Simulation summary

With LDA, we obtain for the neutral Zn_Cu defect (site 2 of 3) in Ca2Cu4ZnGe3 in P-4m2 (periodic cell with 30 atoms) a density of electronic states g(E) within roughly 0.4 eV on either side of the Fermi level of 0.388 states/eV per atom.
With vdW-DF3-opt1, we obtain for Au4Cu2Zn3 in C2/m a density of electronic states g(E) within roughly 0.4 eV on either side of the Fermi level of 0.271 states/eV per atom.